When the gas-phase ligand-exchange reaction WF6 + Al(CH3)3 → W(CH3)F5 + Al(CH3)2F is calculated with ωB97X-D3(BJ), the length of the new tungsten–carbon bond in the first reaction product is 2.11 angstrom, the first-product Mayer bond order for the newly created W–C bond is 1.09, the Hirshfeld stockholder charge on the first product's tungsten atom is 0.93 e, the interatomic distance R(Al-F) of the newly created bond in the second product is 1.67 angstrom, the Mayer bond order (MBO) of the newly formed Al–F bond in the second product is 1.06 and the Hirshfeld atomic charge of Al in the second reaction product is 0.65 e. When the reaction HfCp(NMe2)3 → C11H22HfN3* + H* (by C-H scission; HfCp(NMe2)3 = (cyclopentadienyl)tris(dimethylamido)hafnium) at a full inhibitor layer of butylphosphonic acid (bound by BuPO3H2 → PC4H10O3* + ½ H2; 5.4 per nm²), less one molecule per cell, on bare W(110) (1.48 nm² cell, gas at 10 Pa) is calculated with transition-state theory on r2SCAN+rVV10 (remark: not checked against measurements; from a constrained structure, not a true saddle; the reference layer relaxed to a lower form; with estimated vibrations), the log10 of the frequency factor for reaction of the adsorbed molecule in s⁻¹ at 250 °C is 8.2 and the log10 of the rate constant from the adsorbed state in s⁻¹ at 250 °C is -45.7. When a Cl atom (bonded to 2 Hf of the surface) of reacted SiMe3Cl (split into C3H9Si (on O) and Cl (on Hf)) on clean monoclinic HfO2(001) slab (coverage 0.95 × 10¹⁴ cm⁻²) is calculated with r2SCAN+rVV10 (remark: the surface is metastable, as it has a lower form; other products may be lower), the shortest Cl–Hf_surf bond distance is 2.44 angstrom, the d_max(Cl–Hf_surf) is 2.94 angstrom and the height above the topmost non-hydrogen atom of the adsorbate-free surface is 0.9 angstrom. When diffusion of the Al vacancy along the (10-14) twin boundary in corundum Al2O3 (charge state of the defect: -3) is calculated with DD-PBE0 (remark: not checked against measurements; no finite-size charge correction; the two grains differ in potential), the migration barrier along [-12-10] is 1.77 eV, the migration barrier along [-2021] is 2.18 eV and the lowest activation energy for migration along the boundary minus that in the bulk is -0.47 eV.